DFT results

Calculations on tetragonal SnO2(100)/cubic KNiF3(110) with r2SCAN+rVV10 yield a work of separation of 1.71 J/m^2, a shortest interatomic distance across the interface of 2.00 Å and an interface dipole of 1.09 eV.